First-principles data

When the wet-etch step in which HF and H3O⁺ in water jointly break the Al-N bond of the AlN cluster model Al(OH)2(H2O)-NHAl(OH)2(H2O) (3 additional explicit water molecules, 1 M preassociated etchant, incoming ligand binds to the metal first) is calculated with r2SCAN-D4/SMD//B3LYP-D4 (remark: this method missed its lab check; includes the metal's uptake of water; the metal may hold too few waters; forms with a further bridge, which can be much lower, were left out), the Gibbs energy of the first transition state relative to the separated reactants (Al-F forms, 25 °C) is -48.1 kJ/mol and the Gibbs energy of the product complex relative to the separated reactants (25 °C) is -150.3 kJ/mol.
When the aqueous cleavage of the Sn-O bond of Sn(OH)3-OGa(OH)2(H2O) (a cluster model of an oxide of In, Ga, Zn or Sn, such as IGZO or ITO) by H2O2 (keeping its O-O bond) (microsolvated by 3 extra waters, 1 mol/L etchant, metal binds the entering ligand first) is calculated with PBE0-D3(BJ)/SMD//B3LYP-D4 (remark: this method missed its lab check; includes the metal's uptake of water; the metal may hold too few waters; forms with a further bridge, which can be much lower, were left out), the Gibbs energy of the first transition state relative to the separated reactants (Sn-O forms, 25 °C) is -27.7 kJ/mol, the Gibbs energy of the first intermediate relative to the separated reactants (with the bond whole and a new group other than water on the metal, 25 °C) is -53.7 kJ/mol and the Gibbs energy of the second transition state relative to the separated reactants (H transfer, 25 °C) is -43.6 kJ/mol.
We ran ωB97M-V/C-PCM//B3LYP-D4 on the cleavage of the Sn–O bond by H3PO4 in water for the SnF3-OSn(OH)3 cluster model of SnO2 (microsolvated by 3 extra waters, 1 mol/L etchant, metal binds the entering ligand first) (remark: this method missed its lab check; no saddle was found, so a constrained structure stands in for it; includes the metal's uptake of water; the metal may hold too few waters; forms with a further bridge, which can be much lower, were left out) and found that its Gibbs energy of the first transition state relative to the separated reactants (Sn-O forms, 25 °C) is -124.6 kJ/mol and its Gibbs energy of the second transition state relative to the separated reactants (Sn-O breaks, 25 °C) is -112.6 kJ/mol.
We ran ωB97M-V/C-PCM//B3LYP-D4 on Si-H scission by HF (aq., SiH(SiH3)F-H cluster for Si) (3 additional explicit water molecules, 1 M etchant, associative mechanism) (remark: this method missed its lab check; in ωB97M-V/SMD it lies below a neighboring minimum, so is no barrier from that side) and found that its Gibbs energy of the first transition state relative to the separated reactants (Si-F forms and H transfer, 25 °C) is 35.7 kJ/mol.
When the aqueous cleavage of the Si-N bond of Si(NHSiH3)F2-NHSiH3 (a cluster model of silicon nitride) by OH⁻ with N(CH3)4⁺ (3 further explicit waters, etchant at 1 mol/L, its parts already together, associative path) is calculated with ωB97M-V/C-PCM//B3LYP-D4 (remark: this method missed its lab check; in ωB97M-V/SMD it lies below a neighboring minimum, so is no barrier from that side; the vibrations don't confirm a saddle), the Gibbs energy of the first transition state relative to the separated reactants (Si-O forms and H transfer, 25 °C) is 17.4 kJ/mol.
We ran ωB97M-V/SMD//B3LYP-D4 on the aqueous cleavage of the Al-O bond of [Al(OH)3-OSi(OH)3]⁻ (a cluster model of a silicate of Al) by H2O2 (keeping its O-O bond) (3 further explicit waters, etchant at 1 mol/L, a path on which the metal first binds the new group) (remark: this method missed its lab check; includes the metal's uptake of water; the metal may hold too few waters; forms with a further bridge, which can be much lower, were left out) and found that its Gibbs energy of the first transition state relative to the separated reactants (Al-O forms and H transfer, 25 °C) is 53.1 kJ/mol.
When the aqueous cleavage of the Ga-O bond of Ga(OH)2(H2O)-OGa(OH)2(H2O) (a cluster model of Ga2O3) by HO2⁻ (keeping its O-O bond) (3 further explicit waters, etchant at 1 mol/L, a path on which the metal first binds the new group) is calculated with ωB97M-V/SMD//B3LYP-D4 (remark: this method missed its lab check; includes the metal's uptake of water; the metal may hold too few waters; forms with a further bridge, which can be much lower, were left out), the Gibbs energy of the first transition state relative to the separated reactants (Ga-O forms and H transfer, 25 °C) is -20.6 kJ/mol, the Gibbs energy of the intermediate relative to the separated reactants (with the bond whole and a new group other than water on the metal, 25 °C) is -52.8 kJ/mol and the Gibbs energy of the second transition state relative to the separated reactants (Ga-O breaks, 25 °C) is -18.2 kJ/mol.
When the aqueous cleavage of the Si-O bond of Si(C(CH3)3)(OH)2-OSiH3 (a cluster model of a low-k film or a silane's monolayer) by water (3 additional explicit water molecules, pure water, associative mechanism) is calculated with r2SCAN-D4/SMD//B3LYP-D4 (remark: this method missed its lab check; in ωB97M-V/SMD it lies below a neighboring minimum, so is no barrier from that side), the Gibbs energy of the first transition state relative to the separated reactants (Si-O forms and 2 H transfers, 25 °C) is 97.1 kJ/mol and the Gibbs energy of the second transition state relative to the separated reactants (Si-O breaks and H transfer, 25 °C) is 103.2 kJ/mol.
We ran ωB97M-V/C-PCM//B3LYP-D4 on the aqueous cleavage of the Si-Cl bond of Si(SiH3)3-Cl (a cluster model of silicon after a halogen's etch) by HF2⁻ (6 further explicit waters, etchant at 1 mol/L, associative path) (remark: this method missed its lab check; no saddle was found, so a constrained structure stands in for it) and found that its Gibbs energy of the first transition state relative to the separated reactants (Si-F forms and H transfer, 25 °C) is 52.4 kJ/mol and its Gibbs energy of the second transition state relative to the separated reactants (Si-Cl breaks, 25 °C) is -5.4 kJ/mol.
When Si–N bond cleavage by aqueous HF2⁻ in the silicon nitride cluster model SiF3-N(SiH3)2 (no extra explicit H2O, [etchant] = 1 M, associative mechanism) is calculated with r2SCAN-D4/SMD//B3LYP-D4 (remark: this method missed its lab check; no saddle was found, so a constrained structure stands in for it; in ωB97M-V/SMD it lies below a neighboring minimum, so is no barrier from that side; with so few waters the separated reactants lie too high, so the etchant seems too reactive), the Gibbs energy of the first transition state relative to the separated reactants (Si-F forms, 25 °C) is 22.2 kJ/mol.
When the aqueous cleavage of the B-O bond of BF2-OSi(OH)3 (a cluster model of borosilicate glass) by H2F3⁻ (3 further explicit waters, etchant at 1 mol/L, associative path) is calculated with LC-ωPBE-D3(BJ)/SMD//B3LYP-D4 (remark: this method missed its lab check; no saddle was found, so a constrained structure stands in for it), the Gibbs energy of the first transition state relative to the separated reactants (B-O forms and 2 H transfers, 25 °C) is 17.3 kJ/mol.
When the aqueous cleavage of the Si-O bond of Si(OH)3-OH by water (helped by H2PO4⁻) (3 additional explicit water molecules, 1 M etchant, associative mechanism) is calculated with ωB97M-V/C-PCM//B3LYP-D4 (remark: this method missed its lab check; in ωB97M-V/SMD it lies below a neighboring minimum, so is no barrier from that side), the Gibbs energy of the first transition state relative to the separated reactants (Si-O forms and H transfer, 25 °C) is 48.9 kJ/mol.